{"formula": "zircon-type GdVO4", "xc": "r²SCAN+U", "thermal-conductivity-weighted median phonon mean free path Λ_50 at room temperature (Boltzmann transport, r2SCAN with Hubbard U) [nm]": 38.9, "4-phonon to total scattering rate ratio τ_4ph⁻¹/τ_tot⁻¹ for heat-carrying modes (phonon BTE, r2SCAN+U, 300 K) [%]": 7.0}
{"formula": "Na4Ca2MgSi2N6", "sg": "No. 12", "xc": "HSE06 hybrid DFT", "theoretical energy gap [eV]": 3.13}
{"formula": "MgBeSn2P4", "sg": "No. 82", "xc": "PBEsol, with HSE06's band energies", "hole weighted mobility μ_w (mobility × DOS mass^(3/2)) [cm2/V·s]": 100, "μ_p in the basal plane of a uniaxial (tetragonal, trigonal or hexagonal) crystal [cm2/V·s]": 200}
{"formula": "NbMoGaC", "sg": "No. 164", "xc": "r2SCAN meta-GGA", "minimum over directions of the phonon-limited resistivity ρ at room temperature (r2SCAN, with SOC correction if any) [μΩ-cm]": 24.13}